AlPt5Mn2 (space group Pbam) by DFT (r2SCAN) (remark: the magnetic order is undecided) -> net magnetization 0.00 μB per atom
hR24-WB3 (space group R-3m) by r²SCAN+rVV10 -> net magnetization 0.00 μB per atom